Simulation summary

Cs2SnS2O8 (R-3m, #166) | GGA-PBEsol | bulk elastic modulus 29 GPa
CaCd3O4 (Pmmm) | AM05 (remark: doubtful: the gap is so narrow that the bands may be inverted) | me* 0.15 mₑ
ordered Ge0.25Si0.75 (Cc, #9) | Tersoff (force field) | volume per atom 19.0 A^3/atom
vanadium arsenide (VAs4) (C2/c, #15) | HSE | calculated band gap 0.00 eV
Sr9P5N (Cm, #8) | HSE | ρ_calc 3.459 g cm⁻³ | average nearest-neighbour interatomic distance 2.896 Å | lattice parameter a 18.12 Å | lattice parameter b 4.574 Å | unit cell dimension c 11.22 Å | interaxial angle β in the conventional cell 98.67 deg
zirconium palladium arsenide (Zr3Pd4As4) (I-42m, #121) | TASK | calculated band gap 0.72 eV
cadmium mercury zinc sulfide (Cd2Hg2ZnS5) (R3m, #160), +1.5% biaxial strain in the (0001) plane | r²SCAN | E(ε) − E(0) 3.246 meV/atom | mean biaxial stress (tension positive) 1.411 GPa
intermetallic Ti4W (I4/m, #87) | EAM (force field) | volume per atom 17.3 A^3/atom